Computed values

Within r2SCAN, an O vacancy (charge +2) in amorphous InGaZnO4 of low density (4.75 g/cm³) (remark: not checked against measurements; a learned potential made the glass; with the core hole its sign may differ; some sites aren't minima in HSE06; some sites include a lasting rearrangement of the glass) is found to have a scatter (1σ) of the initial-state O 1s binding-energy shift (among 36 sites, each averaged over the O within 4 Å of the defect, relative to the same atoms without it) of 0.17 eV.